First-principles data

* diamond cubic Si in Fd-3m, Mn on Si's site, charge +1, spin 1, about Td symmetry, nucleus: Si with 4 Si at 2.35 to 2.36 Å, 3.88 Å from the atom with the most spin, mean of 12 alike: HSE06 hybrid DFT (remark: may be spin-contaminated) spin-up minus spin-down electron count in the atom's Voronoi cell -0.018 electrons, s-projected spin magnetization within the atom's PAW sphere 0.001 electrons, Np↑ − Np↓ in the atom's PAW sphere -0.006 electrons, atomic d spin population ρd (PAW sphere) -0.002 electrons